| compound | space group | case | method | result |
|---|---|---|---|---|
| intermetallic MnFePt$_2$Ni$_8$ | No. 12 | - | r2SCAN+SOC | average DOS within approximately ±0.4 eV of the Fermi level 0.793 states/eV per atom; maximum site-projected spin moment 3.781 μB; maximum absolute local orbital moment 0.071 μB |
| Y2AgGa9 | P4/mmm | neutral Ag-on-Y antisite, 24-atom cell | DFT-LDA | average DOS within approximately ±0.4 eV of the Fermi level 0.369 states/eV per atom |
| Ti$_4$AuSbN$_2$ | No. 187 | antimony-site lead, 1 in 4 | r2SCAN+SOC | average DOS within approximately ±0.4 eV of the Fermi level 0.660 states/eV per atom |
| intermetallic Co$_5$NiAl$_2$ | No. 38 | - | N12 | average DOS within approximately ±0.4 eV of the Fermi level 1.306 states/eV per atom; electron spin polarization in an energy window around E$_F$ -54.77 %; maximum site-projected spin moment 1.209 μB |
| intermetallic Ba$_3$Pd$_4$Zn$_4$ | No. 121 | zinc-site indium, 1 in 12 | r2SCAN meta-GGA | average DOS within approximately ±0.4 eV of the Fermi level 0.517 states/eV per atom |
| intermetallic La$_8$AuZn$_2$ | No. 12 | - | DFT (PBEsol) | average DOS within approximately ±0.4 eV of the Fermi level 1.135 states/eV per atom; Hill-averaged shear modulus G$_H$ 12.17 GPa; aggregate Young's modulus Y (VRH) 33.14 GPa; ν (Hill average) 0.362; longitudinal wave speed c$_L$ in a polycrystal 2.754 km/s; speed of sound (shear waves, polycrystal) 1.281 km/s |
| intermetallic LaRh$_2$Pt$_3$ | No. 65 | - | r2SCAN meta-GGA | average DOS within approximately ±0.4 eV of the Fermi level 0.733 states/eV per atom; Hill-averaged shear modulus G$_H$ 80.86 GPa; aggregate Young's modulus Y (VRH) 212.6 GPa; ν (Hill average) 0.315; longitudinal wave speed c$_L$ in a polycrystal 4.589 km/s; speed of sound (shear waves, polycrystal) 2.386 km/s |
| intermetallic AuIn$_2$ | No. 225 | - | LDA (VWN) | average DOS within approximately ±0.4 eV of the Fermi level 0.329 states/eV per atom |